Calculations on Li2SeO (P63mc, #186) (with the lattice vectors of Li2SO) with LDA yield a mean NN distance of 2.061 Å and a mean first-shell distance at the Se site of 1.921 Å.

Calculations on WO3 (Pbca, #61) with PBE (remark: doubtful) yield a mean NN distance of 1.800 Å.

With PBEsol, we obtain for In2GaP2As (P3m1, #156) (+3% biaxial strain parallel to (10-10), zero out-of-plane strain) a mean NN distance of 2.533 Å, a minimum first-shell distance around As of 2.506 Å and a maximum distance from As to its first-shell neighbors of 2.620 Å.

Calculations on LiNiO6Br (P312, #149) (with the lattice vectors of LiNiO6I) with PBE yield a mean NN distance of 1.902 Å.